Simulation summary

Formula & Symmetry & Case & Theory & Surface energy σ [J/m²] \\
\hline
A15 Mo3Pt & Pm-3n & (310) surface & DFT-r2SCAN & 2.9 \\